Relaxed structures from a DFT study of Cl substituting for Mo at the coincidence interface of tetragonal MoSi2(110) with two sheets of graphene

They can include metastable forms and reference structures, such as a clean host or a free molecule. Learned potentials proposed many of the starting structures, and made any amorphous part.

A periodic cell (C52ClMo23Si48), relaxed in r2SCAN+rVV10 with the first 38 atoms held:
124
Lattice="9.0194 0 0 4.4882 7.8234 0 0.1431 -0.2157 21.3268" pbc="T T T"
C 0.229 -0.022 15.705
C 7.858 0.377 15.692
C 2.656 0.578 15.69
C 1.267 0.98 15.689
C 5.082 1.182 15.696
C 3.694 1.58 15.695
C 7.508 1.781 15.691
C 6.119 2.185 15.692
C 9.935 2.381 15.688
C 8.547 2.784 15.687
C 3.344 2.985 15.715
C 10.973 3.387 15.701
C 5.771 3.59 15.687
C 4.384 3.991 15.701
C 8.198 4.189 15.678
C 6.811 4.592 15.677
C 10.623 4.79 15.678
C 9.237 5.19 15.684
C 4.03 5.392 15.701
C 11.661 5.792 15.689
C 6.461 5.994 15.694
C 5.07 6.396 15.718
C 8.884 6.595 15.711
C 7.495 6.999 15.694
C 11.312 7.197 15.695
C 9.923 7.601 15.713
Si 2.821 0.325 19.046
Si 11.767 5.507 19.044
Si 7.336 0.313 19.058
Si 5.017 1.593 19.059
Si 9.534 1.587 19.059
Mo 2.789 2.919 19.106
Mo 7.305 2.905 19.115
Si 5.071 4.234 19.056
Si 9.578 4.234 19.067
Si 7.263 5.503 19.064
Mo 5.035 6.819 19.105
Mo 9.533 6.828 19.109
Si 2.665 0.522 2.21
Si 7.172 0.519 2.203
Si 4.899 1.816 2.21
Si 9.411 1.815 2.2
Mo 2.648 3.128 2.197
Mo 7.158 3.123 2.208
Si 4.909 4.432 2.201
Si 9.418 4.433 2.208
Si 7.148 5.729 2.203
Si 11.655 5.729 2.208
Mo 4.896 7.036 2.207
Mo 9.405 7.034 2.204
Mo 3.781 1.173 4.444
Mo 8.296 1.165 4.445
Si 1.534 2.473 4.432
Si 3.772 3.769 4.433
Mo 6.03 5.076 4.445
Si 6.037 2.466 4.471
Si 8.278 3.767 4.45
Mo 10.538 5.08 4.462
Si 3.782 6.387 4.45
Si 8.281 6.393 4.456
Si 6.025 7.684 4.471
Si 10.522 7.691 4.456
Si 7.203 0.528 6.718
Si 9.434 1.8 6.673
Mo 2.638 3.148 6.663
Mo 7.155 3.11 6.692
Si 4.914 4.407 6.671
Si 9.404 4.452 6.72
Si 7.128 5.709 6.719
Si 11.648 5.753 6.72
Mo 4.913 7.036 6.694
Mo 9.406 7.035 6.673
Si 2.699 0.551 6.77
Si 4.861 1.803 6.774
Mo 8.429 1.202 8.846
Mo 5.934 4.98 8.842
Si 6.007 0.007 8.897
Si 10.419 2.69 8.872
Si 3.656 3.992 8.868
Mo 10.451 5.234 8.883
Si 8.176 6.485 8.899
Si 6.212 2.449 8.99
Si 8.214 3.845 8.994
Si 12.767 6.48 8.995
Si 5.952 7.522 9.001
Cl 3.275 2.057 10.004
C 9.143 -0.045 12.495
C 3.938 0.157 12.54
C 6.364 0.758 12.498
C 4.976 1.16 12.548
C 8.793 1.359 12.49
C 7.403 1.761 12.49
C 9.833 2.363 12.536
C 7.053 3.165 12.5
C 5.665 3.565 12.524
C 9.479 3.767 12.499
C 8.091 4.168 12.482
C 2.889 4.368 12.544
C 10.518 4.771 12.494
C 5.314 4.971 12.49
C 3.926 5.372 12.503
C 7.741 5.573 12.481
C 6.353 5.975 12.481
C 10.166 6.175 12.479
C 8.777 6.577 12.493
C 12.593 6.775 12.481
C 11.204 7.178 12.483
C 6 7.38 12.511
C 2.549 0.56 12.569
C 2.197 1.964 12.618
C 4.627 2.565 12.591
C 3.238 2.969 12.632
Mo 3.922 0.956 21.3
Mo 8.434 0.952 21.301
Si 1.68 2.267 21.263
Si 6.191 2.266 21.264
Si 3.902 3.555 21.262
Si 8.411 3.552 21.267
Mo 6.168 4.866 21.302
Mo 10.678 4.867 21.3
Si 3.925 6.178 21.262
Si 8.433 6.18 21.266
Si 6.146 7.465 21.26
Si 10.655 7.465 21.264

A periodic cell (C52ClMo23Si48), relaxed in r2SCAN+rVV10 with the first 38 atoms held:
124
Lattice="9.0194 0 0 4.4882 7.8234 0 0.1431 -0.2157 21.3268" pbc="T T T"
C 0.229 -0.022 15.705
C 7.858 0.377 15.692
C 2.656 0.578 15.69
C 1.267 0.98 15.689
C 5.082 1.182 15.696
C 3.694 1.58 15.695
C 7.508 1.781 15.691
C 6.119 2.185 15.692
C 9.935 2.381 15.688
C 8.547 2.784 15.687
C 3.344 2.985 15.715
C 10.973 3.387 15.701
C 5.771 3.59 15.687
C 4.384 3.991 15.701
C 8.198 4.189 15.678
C 6.811 4.592 15.677
C 10.623 4.79 15.678
C 9.237 5.19 15.684
C 4.03 5.392 15.701
C 11.661 5.792 15.689
C 6.461 5.994 15.694
C 5.07 6.396 15.718
C 8.884 6.595 15.711
C 7.495 6.999 15.694
C 11.312 7.197 15.695
C 9.923 7.601 15.713
Si 2.821 0.325 19.046
Si 11.767 5.507 19.044
Si 7.336 0.313 19.058
Si 5.017 1.593 19.059
Si 9.534 1.587 19.059
Mo 2.789 2.919 19.106
Mo 7.305 2.905 19.115
Si 5.071 4.234 19.056
Si 9.578 4.234 19.067
Si 7.263 5.503 19.064
Mo 5.035 6.819 19.105
Mo 9.533 6.828 19.109
Si 2.66 0.526 2.209
Si 7.169 0.526 2.198
Si 4.894 1.82 2.209
Si 9.409 1.822 2.2
Mo 2.643 3.132 2.203
Mo 7.153 3.128 2.206
Si 4.901 4.436 2.201
Si 9.413 4.436 2.206
Si 7.139 5.733 2.199
Si 11.651 5.732 2.206
Mo 4.891 7.042 2.205
Mo 9.401 7.037 2.195
Mo 3.781 1.167 4.442
Mo 8.286 1.176 4.442
Si 8.268 3.777 4.447
Mo 6.02 5.088 4.442
Si 3.773 6.397 4.447
Si 8.278 6.396 4.429
Si 10.516 7.691 4.429
Si 1.528 2.473 4.452
Si 6.025 2.48 4.469
Si 3.769 3.772 4.452
Mo 10.531 5.085 4.459
Si 6.014 7.698 4.47
Si 7.152 0.543 6.666
Si 9.382 1.813 6.715
Mo 2.644 3.131 6.665
Mo 7.14 3.128 6.689
Si 9.424 4.41 6.715
Si 4.923 4.455 6.712
Si 11.669 5.711 6.716
Si 7.135 5.757 6.666
Mo 9.414 7.015 6.66
Mo 4.897 7.054 6.691
Si 2.703 0.538 6.777
Si 4.864 1.79 6.774
Mo 8.162 1.143 8.841
Mo 6.113 5.177 8.839
Si 1.567 2.327 8.893
Si 3.879 3.671 8.884
Mo 10.626 4.922 8.879
Si 8.397 6.155 8.855
Si 10.666 7.47 8.851
Si 6.095 2.629 8.988
Si 8.303 3.681 8.989
Si 3.841 6.319 8.998
Si 5.851 7.71 8.991
Cl 4.349 0.224 10.034
C 0.269 -0.115 12.495
C 8.936 1.289 12.482
C 7.546 1.691 12.501
C 2.345 1.891 12.533
C 9.976 2.292 12.485
C 3.383 2.894 12.522
C 7.197 3.095 12.501
C 5.81 3.495 12.507
C 9.623 3.696 12.474
C 8.235 4.098 12.491
C 3.032 4.298 12.477
C 10.661 4.701 12.472
C 5.458 4.899 12.474
C 4.068 5.302 12.475
C 7.886 5.503 12.532
C 6.497 5.904 12.505
C 10.308 6.106 12.53
C 12.736 6.706 12.484
C 11.347 7.109 12.525
C 6.145 7.309 12.529
C 2.695 0.487 12.6
C 6.507 0.688 12.559
C 5.121 1.09 12.637
C 4.771 2.491 12.556
C 8.92 6.505 12.609
C 4.08 0.086 12.681
Mo 3.92 0.959 21.3
Mo 8.432 0.955 21.3
Si 1.678 2.27 21.263
Si 6.188 2.268 21.263
Si 3.9 3.557 21.263
Si 8.408 3.555 21.266
Mo 6.165 4.868 21.302
Mo 10.676 4.869 21.299
Si 3.922 6.181 21.261
Si 8.43 6.182 21.264
Si 6.144 7.467 21.26
Si 10.653 7.467 21.262

A periodic cell (C52ClMo23Si48), relaxed in r2SCAN+rVV10 with the first 38 atoms held:
124
Lattice="9.0194 0 0 4.4882 7.8234 0 0.1431 -0.2157 21.3268" pbc="T T T"
C 0.229 -0.022 15.705
C 7.858 0.377 15.692
C 2.656 0.578 15.69
C 1.267 0.98 15.689
C 5.082 1.182 15.696
C 3.694 1.58 15.695
C 7.508 1.781 15.691
C 6.119 2.185 15.692
C 9.935 2.381 15.688
C 8.547 2.784 15.687
C 3.344 2.985 15.715
C 10.973 3.387 15.701
C 5.771 3.59 15.687
C 4.384 3.991 15.701
C 8.198 4.189 15.678
C 6.811 4.592 15.677
C 10.623 4.79 15.678
C 9.237 5.19 15.684
C 4.03 5.392 15.701
C 11.661 5.792 15.689
C 6.461 5.994 15.694
C 5.07 6.396 15.718
C 8.884 6.595 15.711
C 7.495 6.999 15.694
C 11.312 7.197 15.695
C 9.923 7.601 15.713
Si 2.821 0.325 19.046
Si 11.767 5.507 19.044
Si 7.336 0.313 19.058
Si 5.017 1.593 19.059
Si 9.534 1.587 19.059
Mo 2.789 2.919 19.106
Mo 7.305 2.905 19.115
Si 5.071 4.234 19.056
Si 9.578 4.234 19.067
Si 7.263 5.503 19.064
Mo 5.035 6.819 19.105
Mo 9.533 6.828 19.109
Si 2.655 0.524 2.211
Si 7.168 0.525 2.211
Si 4.895 1.822 2.213
Si 9.406 1.82 2.205
Mo 2.647 3.125 2.203
Mo 7.154 3.128 2.21
Si 4.9 4.436 2.211
Si 9.415 4.438 2.212
Si 7.138 5.733 2.206
Si 11.653 5.734 2.203
Mo 4.886 7.039 2.213
Mo 9.395 7.045 2.205
Mo 10.533 5.079 4.431
Si 8.276 6.388 4.446
Mo 3.771 1.175 4.466
Mo 8.287 1.178 4.458
Si 1.526 2.48 4.451
Si 6.039 2.488 4.464
Si 3.758 3.782 4.458
Si 8.273 3.777 4.452
Mo 6.014 5.083 4.459
Si 3.758 6.388 4.489
Si 5.995 7.686 4.462
Si 10.521 7.684 4.454
Si 9.444 4.458 6.637
Si 2.657 0.5 6.724
Si 7.188 0.548 6.711
Si 4.903 1.803 6.704
Si 9.415 1.852 6.728
Mo 2.646 3.121 6.703
Mo 7.18 3.156 6.718
Si 4.884 4.438 6.723
Si 7.128 5.711 6.719
Mo 4.86 7.034 6.719
Mo 9.394 7.035 6.652
Si 11.583 5.708 6.83
Mo 3.845 1.066 8.84
Mo 8.352 1.247 8.865
Mo 5.951 5.081 8.881
Si 8.139 6.45 8.884
Si 10.6 7.705 8.877
Si 1.685 2.322 8.967
Si 5.964 2.433 8.953
Si 3.699 3.663 8.976
Si 12.758 6.467 8.987
Si 5.954 7.655 9.013
Si 7.941 3.647 9.184
Cl 9.639 5.007 9.846
C 0.305 -0.068 12.474
C 4.121 0.133 12.486
C 2.732 0.537 12.48
C 6.547 0.735 12.484
C 5.159 1.137 12.486
C 8.975 1.337 12.478
C 7.585 1.737 12.483
C 2.383 1.94 12.502
C 10.014 2.342 12.511
C 4.808 2.541 12.486
C 3.421 2.942 12.505
C 7.235 3.143 12.502
C 5.847 3.543 12.482
C 8.273 4.144 12.537
C 3.069 4.346 12.517
C 5.495 4.947 12.463
C 4.106 5.35 12.485
C 7.923 5.55 12.516
C 6.535 5.952 12.47
C 10.349 6.151 12.543
C 8.96 6.552 12.525
C 12.775 6.753 12.484
C 11.385 7.154 12.5
C 6.182 7.356 12.47
C 9.663 3.743 12.557
C 10.701 4.746 12.562
Mo 3.919 0.958 21.3
Mo 8.431 0.955 21.304
Si 1.678 2.269 21.265
Si 6.187 2.268 21.267
Si 3.899 3.556 21.266
Si 8.408 3.555 21.268
Mo 6.164 4.868 21.305
Mo 10.675 4.87 21.302
Si 3.922 6.181 21.261
Si 8.429 6.183 21.267
Si 6.142 7.466 21.265
Si 10.652 7.468 21.266

A periodic cell (C52ClMo23Si48), relaxed in r2SCAN+rVV10 with the first 38 atoms held:
124
Lattice="9.0194 0 0 4.4882 7.8234 0 0.1431 -0.2157 21.3268" pbc="T T T"
C 0.229 -0.022 15.705
C 7.858 0.377 15.692
C 2.656 0.578 15.69
C 1.267 0.98 15.689
C 5.082 1.182 15.696
C 3.694 1.58 15.695
C 7.508 1.781 15.691
C 6.119 2.185 15.692
C 9.935 2.381 15.688
C 8.547 2.784 15.687
C 3.344 2.985 15.715
C 10.973 3.387 15.701
C 5.771 3.59 15.687
C 4.384 3.991 15.701
C 8.198 4.189 15.678
C 6.811 4.592 15.677
C 10.623 4.79 15.678
C 9.237 5.19 15.684
C 4.03 5.392 15.701
C 11.661 5.792 15.689
C 6.461 5.994 15.694
C 5.07 6.396 15.718
C 8.884 6.595 15.711
C 7.495 6.999 15.694
C 11.312 7.197 15.695
C 9.923 7.601 15.713
Si 2.821 0.325 19.046
Si 11.767 5.507 19.044
Si 7.336 0.313 19.058
Si 5.017 1.593 19.059
Si 9.534 1.587 19.059
Mo 2.789 2.919 19.106
Mo 7.305 2.905 19.115
Si 5.071 4.234 19.056
Si 9.578 4.234 19.067
Si 7.263 5.503 19.064
Mo 5.035 6.819 19.105
Mo 9.533 6.828 19.109
Si 2.655 0.525 2.203
Si 7.163 0.523 2.201
Si 4.893 1.823 2.209
Si 9.4 1.819 2.211
Mo 2.641 3.13 2.209
Mo 7.149 3.134 2.205
Si 4.899 4.438 2.213
Si 9.41 4.44 2.205
Si 7.139 5.735 2.211
Si 11.648 5.735 2.209
Mo 4.888 7.036 2.201
Mo 9.397 7.044 2.211
Mo 8.286 1.17 4.43
Si 1.52 2.482 4.449
Si 8.273 3.779 4.444
Si 6.002 7.689 4.449
Mo 3.768 1.176 4.455
Si 6.032 2.476 4.451
Si 3.75 3.779 4.462
Mo 6.018 5.092 4.465
Mo 10.53 5.091 4.457
Si 3.763 6.401 4.457
Si 8.283 6.402 4.461
Si 10.523 7.697 4.488
Si 9.364 1.806 6.635
Mo 7.153 3.132 6.65
Si 2.623 0.533 6.723
Si 4.861 1.816 6.703
Mo 2.6 3.122 6.714
Si 4.907 4.424 6.704
Si 9.428 4.437 6.717
Si 7.153 5.723 6.726
Si 11.651 5.749 6.721
Mo 4.888 7.038 6.702
Mo 9.413 7.061 6.715
Si 7.217 0.573 6.832
Mo 6.061 4.981 8.846
Mo 3.682 1.152 8.853
Si 5.968 2.425 8.866
Si 8.274 3.933 8.885
Mo 10.558 5.138 8.879
Si 5.985 -0.07 8.973
Si 3.828 3.815 8.956
Si 3.881 6.397 8.972
Si 8.331 6.424 9.014
Si 6.064 7.477 8.963
Si 1.793 2.695 9.167
Cl 8.789 1.911 9.846
C 0.326 -0.126 12.54
C 4.141 0.074 12.481
C 2.752 0.475 12.503
C 6.568 0.675 12.51
C 5.179 1.077 12.49
C 2.401 1.88 12.525
C 4.829 2.481 12.49
C 3.441 2.883 12.497
C 7.255 3.081 12.525
C 5.868 3.482 12.487
C 9.681 3.682 12.518
C 8.293 4.083 12.505
C 3.091 4.286 12.481
C 10.72 4.686 12.473
C 5.516 4.888 12.466
C 4.128 5.29 12.477
C 7.943 5.489 12.472
C 6.554 5.892 12.469
C 10.369 6.092 12.468
C 8.98 6.492 12.474
C 12.796 6.694 12.498
C 11.407 7.094 12.493
C 6.203 7.296 12.503
C 8.995 1.274 12.596
C 7.606 1.677 12.565
C 10.034 2.279 12.571
Mo 3.918 0.959 21.302
Mo 8.43 0.956 21.302
Si 1.677 2.271 21.263
Si 6.185 2.269 21.267
Si 3.898 3.558 21.264
Si 8.408 3.556 21.268
Mo 6.164 4.868 21.303
Mo 10.674 4.87 21.303
Si 3.92 6.18 21.263
Si 8.43 6.184 21.268
Si 6.142 7.467 21.263
Si 10.649 7.467 21.262

A periodic cell (C52ClMo23Si48), relaxed in r2SCAN+rVV10 with the first 38 atoms held:
124
Lattice="9.0194 0 0 4.4882 7.8234 0 0.1431 -0.2157 21.3268" pbc="T T T"
C 0.229 -0.022 15.705
C 7.858 0.377 15.692
C 2.656 0.578 15.69
C 1.267 0.98 15.689
C 5.082 1.182 15.696
C 3.694 1.58 15.695
C 7.508 1.781 15.691
C 6.119 2.185 15.692
C 9.935 2.381 15.688
C 8.547 2.784 15.687
C 3.344 2.985 15.715
C 10.973 3.387 15.701
C 5.771 3.59 15.687
C 4.384 3.991 15.701
C 8.198 4.189 15.678
C 6.811 4.592 15.677
C 10.623 4.79 15.678
C 9.237 5.19 15.684
C 4.03 5.392 15.701
C 11.661 5.792 15.689
C 6.461 5.994 15.694
C 5.07 6.396 15.718
C 8.884 6.595 15.711
C 7.495 6.999 15.694
C 11.312 7.197 15.695
C 9.923 7.601 15.713
Si 2.821 0.325 19.046
Si 11.767 5.507 19.044
Si 7.336 0.313 19.058
Si 5.017 1.593 19.059
Si 9.534 1.587 19.059
Mo 2.789 2.919 19.106
Mo 7.305 2.905 19.115
Si 5.071 4.234 19.056
Si 9.578 4.234 19.067
Si 7.263 5.503 19.064
Mo 5.035 6.819 19.105
Mo 9.533 6.828 19.109
Si 2.659 0.518 2.209
Si 7.169 0.517 2.211
Si 4.897 1.813 2.204
Si 9.408 1.814 2.214
Mo 2.646 3.123 2.209
Mo 7.159 3.118 2.206
Si 4.907 4.433 2.212
Si 9.415 4.43 2.211
Si 7.145 5.728 2.203
Si 11.652 5.728 2.204
Mo 4.888 7.038 2.202
Mo 9.398 7.033 2.212
Si 6.033 2.472 4.445
Mo 6.02 5.081 4.431
Mo 3.776 1.16 4.457
Mo 8.288 1.159 4.466
Si 1.537 2.472 4.463
Si 3.767 3.769 4.451
Si 8.274 3.774 4.454
Mo 10.538 5.075 4.457
Si 3.772 6.385 4.451
Si 8.272 6.377 4.489
Si 6.011 7.673 4.458
Si 10.511 7.672 4.462
Si 4.94 4.445 6.636
Si 2.655 0.502 6.719
Si 7.151 0.526 6.726
Si 4.877 1.814 6.717
Si 9.398 1.825 6.706
Mo 2.683 3.13 6.715
Mo 7.151 3.118 6.653
Si 9.444 4.433 6.707
Si 11.683 5.716 6.731
Mo 4.885 7.036 6.702
Mo 9.38 7.009 6.718
Si 7.087 5.677 6.832
Mo 8.242 1.27 8.847
Mo 3.75 1.108 8.872
Si 6.029 2.316 8.885
Si 8.336 3.824 8.871
Mo 10.621 5.093 8.864
Si 10.476 2.43 8.964
Si 8.316 6.318 8.978
Si 12.728 6.596 8.974
Si 10.463 7.647 9.012
Si 5.893 7.678 8.962
Si 3.489 3.548 9.175
Cl 5.493 4.365 9.839
C 0.201 0.02 12.496
C 4.016 0.221 12.468
C 2.627 0.623 12.474
C 6.444 0.821 12.482
C 5.055 1.225 12.49
C 8.87 1.423 12.464
C 7.48 1.825 12.482
C 2.278 2.027 12.474
C 9.909 2.428 12.458
C 4.707 2.628 12.541
C 3.318 3.03 12.508
C 7.13 3.229 12.527
C 9.556 3.831 12.454
C 8.168 4.232 12.487
C 2.968 4.433 12.498
C 10.596 4.835 12.455
C 4.005 5.437 12.541
C 7.817 5.637 12.492
C 6.428 6.038 12.533
C 10.244 6.239 12.462
C 8.855 6.639 12.47
C 12.672 6.84 12.501
C 11.283 7.242 12.476
C 6.077 7.442 12.496
C 5.744 3.63 12.592
C 5.392 5.036 12.593
Mo 3.92 0.955 21.302
Mo 8.432 0.952 21.302
Si 1.679 2.266 21.265
Si 6.189 2.264 21.267
Si 3.9 3.553 21.264
Si 8.411 3.552 21.269
Mo 6.166 4.864 21.303
Mo 10.677 4.865 21.303
Si 3.922 6.178 21.263
Si 8.432 6.179 21.265
Si 6.144 7.465 21.265
Si 10.652 7.463 21.266

A periodic cell (C52ClMo23Si48), relaxed in r2SCAN+rVV10 with the first 38 atoms held:
124
Lattice="9.0194 0 0 4.4882 7.8234 0 0.1431 -0.2157 21.3268" pbc="T T T"
C 0.229 -0.022 15.705
C 7.858 0.377 15.692
C 2.656 0.578 15.69
C 1.267 0.98 15.689
C 5.082 1.182 15.696
C 3.694 1.58 15.695
C 7.508 1.781 15.691
C 6.119 2.185 15.692
C 9.935 2.381 15.688
C 8.547 2.784 15.687
C 3.344 2.985 15.715
C 10.973 3.387 15.701
C 5.771 3.59 15.687
C 4.384 3.991 15.701
C 8.198 4.189 15.678
C 6.811 4.592 15.677
C 10.623 4.79 15.678
C 9.237 5.19 15.684
C 4.03 5.392 15.701
C 11.661 5.792 15.689
C 6.461 5.994 15.694
C 5.07 6.396 15.718
C 8.884 6.595 15.711
C 7.495 6.999 15.694
C 11.312 7.197 15.695
C 9.923 7.601 15.713
Si 2.821 0.325 19.046
Si 11.767 5.507 19.044
Si 7.336 0.313 19.058
Si 5.017 1.593 19.059
Si 9.534 1.587 19.059
Mo 2.789 2.919 19.106
Mo 7.305 2.905 19.115
Si 5.071 4.234 19.056
Si 9.578 4.234 19.067
Si 7.263 5.503 19.064
Mo 5.035 6.819 19.105
Mo 9.533 6.828 19.109
Si 2.655 0.522 2.203
Si 7.169 0.523 2.205
Si 4.893 1.818 2.212
Si 9.406 1.82 2.211
Mo 2.642 3.132 2.207
Mo 7.155 3.128 2.211
Si 4.903 4.437 2.206
Si 9.413 4.436 2.215
Si 7.141 5.733 2.212
Si 11.652 5.733 2.212
Mo 4.891 7.041 2.213
Mo 9.4 7.035 2.203
Mo 3.78 1.167 4.432
Si 3.767 3.776 4.447
Mo 8.283 1.173 4.458
Si 1.527 2.474 4.454
Si 6.034 2.478 4.452
Si 8.265 3.775 4.465
Mo 6.025 5.087 4.46
Mo 10.532 5.089 4.468
Si 3.778 6.399 4.463
Si 8.277 6.398 4.459
Si 6.017 7.694 4.491
Si 10.517 7.686 4.451
Si 4.861 1.802 6.636
Si 7.141 0.53 6.728
Si 9.378 1.812 6.708
Mo 2.648 3.129 6.656
Mo 7.116 3.115 6.718
Si 4.922 4.431 6.72
Si 9.422 4.422 6.71
Si 7.145 5.742 6.722
Si 11.669 5.721 6.731
Mo 9.404 7.034 6.702
Mo 4.909 7.058 6.72
Si 2.714 0.568 6.836
Mo 8.207 1.154 8.863
Si 10.481 2.432 8.875
Si 3.766 3.92 8.893
Mo 10.576 4.984 8.854
Mo 6.046 5.125 8.877
Si 1.494 -0.082 8.976
Si 8.339 3.817 8.968
Si 3.829 6.422 9.025
Si 8.387 6.397 8.96
Si 10.586 7.477 8.96
Si 6.307 2.684 9.172
Cl 4.285 1.858 9.83
C 0.263 -0.073 12.467
C 4.078 0.128 12.528
C 2.69 0.53 12.499
C 6.502 0.728 12.521
C 8.931 1.331 12.463
C 7.541 1.732 12.492
C 2.339 1.935 12.505
C 9.97 2.335 12.47
C 3.378 2.938 12.547
C 7.191 3.136 12.502
C 5.803 3.536 12.529
C 9.617 3.738 12.465
C 8.229 4.138 12.472
C 3.027 4.339 12.494
C 10.656 4.742 12.469
C 5.452 4.941 12.477
C 4.063 5.344 12.482
C 7.879 5.544 12.472
C 6.491 5.946 12.461
C 10.304 6.145 12.488
C 8.916 6.547 12.495
C 12.731 6.747 12.471
C 11.342 7.148 12.493
C 6.139 7.351 12.468
C 5.116 1.13 12.573
C 4.766 2.536 12.586
Mo 3.919 0.959 21.301
Mo 8.431 0.954 21.304
Si 1.677 2.27 21.266
Si 6.188 2.268 21.266
Si 3.9 3.557 21.265
Si 8.409 3.555 21.269
Mo 6.165 4.868 21.305
Mo 10.676 4.868 21.302
Si 3.922 6.18 21.265
Si 8.43 6.181 21.268
Si 6.143 7.466 21.262
Si 10.652 7.466 21.266

A periodic cell (C52ClMo23Si48), relaxed in r2SCAN+rVV10 with the first 38 atoms held:
124
Lattice="9.0194 0 0 4.4882 7.8234 0 0.1431 -0.2157 21.3268" pbc="T T T"
C 0.229 -0.022 15.705
C 7.858 0.377 15.692
C 2.656 0.578 15.69
C 1.267 0.98 15.689
C 5.082 1.182 15.696
C 3.694 1.58 15.695
C 7.508 1.781 15.691
C 6.119 2.185 15.692
C 9.935 2.381 15.688
C 8.547 2.784 15.687
C 3.344 2.985 15.715
C 10.973 3.387 15.701
C 5.771 3.59 15.687
C 4.384 3.991 15.701
C 8.198 4.189 15.678
C 6.811 4.592 15.677
C 10.623 4.79 15.678
C 9.237 5.19 15.684
C 4.03 5.392 15.701
C 11.661 5.792 15.689
C 6.461 5.994 15.694
C 5.07 6.396 15.718
C 8.884 6.595 15.711
C 7.495 6.999 15.694
C 11.312 7.197 15.695
C 9.923 7.601 15.713
Si 2.821 0.325 19.046
Si 11.767 5.507 19.044
Si 7.336 0.313 19.058
Si 5.017 1.593 19.059
Si 9.534 1.587 19.059
Mo 2.789 2.919 19.106
Mo 7.305 2.905 19.115
Si 5.071 4.234 19.056
Si 9.578 4.234 19.067
Si 7.263 5.503 19.064
Mo 5.035 6.819 19.105
Mo 9.533 6.828 19.109
Si 2.667 0.52 2.203
Si 7.172 0.519 2.201
Si 4.904 1.817 2.208
Si 9.409 1.815 2.21
Mo 2.651 3.125 2.208
Mo 7.158 3.129 2.201
Si 4.909 4.432 2.213
Si 9.419 4.433 2.204
Si 7.149 5.729 2.211
Si 11.657 5.729 2.209
Mo 4.898 7.032 2.204
Mo 9.407 7.038 2.211
Mo 8.293 1.173 4.429
Si 1.534 2.475 4.449
Si 8.282 3.772 4.449
Si 6.019 7.687 4.443
Mo 3.792 1.169 4.455
Si 6.049 2.47 4.456
Si 3.768 3.764 4.462
Mo 6.036 5.077 4.464
Mo 10.539 5.075 4.456
Si 3.774 6.391 4.452
Si 8.3 6.39 4.461
Si 10.537 7.688 4.487
Si 9.384 1.793 6.634
Mo 4.903 7.039 6.65
Si 2.68 0.539 6.713
Si 4.925 1.814 6.716
Mo 2.628 3.096 6.714
Mo 7.163 3.13 6.7
Si 4.906 4.448 6.702
Si 9.414 4.401 6.726
Si 11.641 5.705 6.709
Si 7.152 5.75 6.723
Mo 9.438 7.04 6.715
Si 7.246 0.544 6.83
Mo 5.963 5.18 8.842
Mo 3.859 1.167 8.87
Mo 10.48 5.007 8.864
Si 12.719 6.365 8.877
Si 6.162 7.619 8.88
Si 6.11 2.583 8.966
Si 3.847 3.815 8.952
Si 8.126 3.931 8.965
Si 8.347 6.419 9.012
Si 10.564 7.614 8.978
Si 1.87 2.603 9.174
Cl 9.195 1.251 9.843
C 3.89 0.122 12.468
C 2.501 0.524 12.501
C 6.319 0.723 12.498
C 4.93 1.125 12.475
C 7.357 1.726 12.548
C 2.151 1.93 12.53
C 4.579 2.529 12.486
C 3.191 2.931 12.501
C 7.006 3.13 12.516
C 5.619 3.531 12.489
C 9.431 3.731 12.518
C 8.043 4.133 12.504
C 2.842 4.335 12.484
C 10.471 4.735 12.475
C 5.267 4.934 12.473
C 3.879 5.338 12.482
C 7.694 5.537 12.472
C 6.305 5.94 12.47
C 10.12 6.14 12.466
C 8.731 6.541 12.466
C 12.548 6.742 12.503
C 11.158 7.143 12.488
C 5.952 7.345 12.51
C 9.095 -0.078 12.559
C 8.743 1.325 12.602
C 9.782 2.33 12.579
Mo 3.924 0.957 21.302
Mo 8.436 0.952 21.302
Si 1.682 2.268 21.264
Si 6.191 2.266 21.267
Si 3.903 3.555 21.264
Si 8.412 3.553 21.268
Mo 6.168 4.866 21.302
Mo 10.679 4.866 21.303
Si 3.925 6.177 21.263
Si 8.434 6.181 21.268
Si 6.147 7.465 21.263
Si 10.654 7.464 21.262
